[HSE06 ΔSCF on r²SCAN geometries] 2H-tungsten(IV) selenide, hydrogen–chlorine complex (H_i–Cl_Se), 2H polytype, at the measured lattice, charge 0, atom: W with 1 H at 1.62 Å and 5 Se at 2.49 to 2.52 Å, 1.6 Å from the defect (remark: such values missed their lab check, which had only other elements): W 4f core-level shift (CLS) referenced to the ideal bulk crystal = -0.57 eV